Within PBEsol on r2SCAN geometries, Cu_Ru at the unstable stacking fault along the 1/3[1-100] slip path on (0001) in ruthenium (Ru) (P6_3/mmc) (remark: not checked against measurements; the reference site may not be converged) is found to have a ΔE_seg (site adjacent to the fault plane, nearest position, negative = segregation favored) of -0.508 eV.

Within HSE06 on r2SCAN geometries, an O atom (bonded to 2 In and 1 Zn; 3.59 Å from the defect) at interstitial H (charge +1; as a hydroxyl; nearest metals Zn at 2.3 Å, In at 2.6 Å, In at 2.8 Å, Ga at 2.8 Å and Zn at 3.3 Å) in amorphous In-Ga-Zn oxide (In:Ga:Zn = 1:1:2) (remark: such values missed their lab check; a learned potential made the glass) is found to have a ¹⁷O quadrupolar coupling constant C_Q of 6.06 MHz.

Within DD-PBE0, the O-site N dopant in low-density a-InGaZnO4 (4.75 g/cc) (Fermi level at the CB minimum, reservoirs ½N2 and ½O2) (remark: a learned potential made the glass; not checked against measurements, and a related check on crystals missed) is found to have a site-to-site standard deviation of the formation energy in charge state +1 of 0.51 eV and a site-to-site standard deviation of the formation energy in charge state -1 of 0.32 eV.

B on C's site next to N on C's site in C (Fd-3m) (charge 0, atom: B with 3 C at 1.57 Å and 1 N at 1.60 Å, part of the defect) was studied in HSE06 ΔSCF on r2SCAN geometries (remark: such values missed their lab check, which had only other elements), where its B 1s binding energy minus that of boron substituting for carbon in charge state -1 equals 2.27 eV.

wurtzite AlN doped with 41.7% Sc on the cation sites (ε = +3% (biaxial), (0001) film, Al28Sc20N48 SQS supercell, collective wurtzite-to-wurtzite inversion via the layered-hexagonal geometry) was studied in HSE06 on r2SCAN+rVV10 geometries (remark: not checked against measurements), where its energy barrier to polarisation reversal, ΔEb equals 29.9 meV per formula unit.

monoclinic (P21/c) HfO2 with Si on 12.5% of the cation sites, with the dopants filling adjacent cation planes in turn, normal to the polar phase's a axis (stress-free, Hf28Si4O64 cell) was studied in PBEsol (remark: not checked against measurements), where its calculated band gap (counting any defect levels) equals 3.72 eV.

LuNiGa2 (Cmcm) (structure optimized with r2SCAN, axes chosen so that b > c > a) was studied in r2SCAN + Boltzmann transport with a constant mean free path (remark: this method missed its lab check), where its apparent Hall density at T = 295 K based on the magnitude of the average RH equals 1.63 ×10²² cm⁻³ and its Hall mobility per nm of mean free path at 295 K equals 2.32 cm² V⁻¹ s⁻¹.

the gas-phase reaction of WCl6 with CH3CH(CH3)OH to form W(CH3CH(CH3)O)Cl5 by proton transfer and HCl elimination was studied in ωB97X-D3(BJ), where its ΔS_rxn at 298 K and 1 bar equals -1.3 J/(mol K) and its change in zero-point energy on reaction equals -10.0 kJ/mol.

the gas-phase reaction GeI4 → GeI3 + I was studied in ωB97M-V//PBE0-D3(BJ), where its bond-breaking enthalpy at 298 K equals 206.1 kJ/mol, its reaction Gibbs free energy at 298 K and 1 bar equals 160 kJ/mol, its reaction Gibbs free energy at 500 K and 1 bar equals 127 kJ/mol and its reaction Gibbs free energy at 700 K and 1 bar equals 95 kJ/mol.

Within HISS, a-In-Ga-Zn-O (In:Ga:Zn = 3:2:1) containing an Cl_i defect (site where the -1 charge state is a chloride anion, Cl coordinated to three In atoms at 2.47, 2.57 and 2.82 Å, EF at the conduction band edge, with respect to 1/2 Cl2) (remark: a learned potential made the glass; not checked against measurements; one site in one model) is found to have an E_f (q = -1) of -0.96 eV.

Within ωB97M-V without VV10//ωB97X-D3(BJ), gaseous [AlI3]2 (name: aluminium triiodide dimer) (remark: not checked against measurements) is found to have a mean static electronic polarisability of 37.5 Å^3.

Within B2GP-PLYP-D3(BJ)//ωB97X-D3(BJ), the gas-phase dissociative electron attachment e⁻ + TiOCl → TiO⁻ + Cl (remark: not checked against measurements) is found to have a thermochemical onset at 0 K of 3.48 eV.

ZrO2 in the tetragonal P42/nmc phase with 3.12% scandium and 3.12% vanadium substitution on the cation sublattice (zero pressure, one Zr30ScVO64 SQS) was studied in r2SCAN+rVV10, where its effective coordination number of Sc equals 6.7, its mean bond length around Sc equals 2.176 Å, its effective coordination number of Zr equals 6.7, its mean bond length around Zr equals 2.152 Å, its effective coordination number of V equals 4.0 and its mean bond length around V equals 1.741 Å.

The reaction N-AlMe(OiPr)* + NH3 + NH3 → N-Al(NH2)(OiPr)* + CH4 + NH3 (co-reactant's ligand exchange; following N-H* + AlMe2(OiPr) → N-AlMe(OiPr)* + CH4; the grafted Al is bonded to one N and one NH2 of the surface) on AlN(10-10) with full NH2 coverage of the surface Al sites and full H coverage of the surface N sites (one per site) (cell cross-section 0.93 nm² parallel to the surface) was studied in RPBE//r2SCAN+rVV10 (remark: r2SCAN+rVV10 missed its lab check on barriers; a higher saddle may lie on the way; the saddle covers only a later part of the step), where its transition-state energy relative to the adsorbed state equals 1.76 eV, its transition-state energy relative to the separated reactants equals 1.80 eV, its reverse activation energy from the adsorbed products equals 2.37 eV and its overall activation energy, largest rise from any state to a later one, with desorption included equals 1.80 eV.

An In atom (bonded to 5 O; 3.48 Å from the defect) at an O vacancy (charge 0; the missing O was bonded to 1 In and 3 Ga; nearest metals Ga at 1.3 Å, In at 2.2 Å, Ga at 2.4 Å, Ga at 3.0 Å and In at 3.5 Å) in amorphous InGaO_x (In/Ga = 1/5) was studied in LAK on r2SCAN geometries (remark: such values missed their lab check, which had only other elements; a learned potential made the glass), where its C_Q (e²qQ/h) of ¹¹⁵In equals -188 MHz.

A carbon divacancy (V_C–V_C) in 4H-silicon carbide (hk configuration on C sites, total magnetic moment 0 μ_B for q = +2 and 1 μ_B for q = +1) was studied in HISS + one-dimensional multiphonon theory with HSE06 coupling (remark: from an extrapolated curve; other routes probably dominate; such values missed their lab check badly, and real capture can be far faster), where its electron capture cross section by direct multiphonon emission at room temperature for the defect in charge state +2 equals 1.1e-21 cm².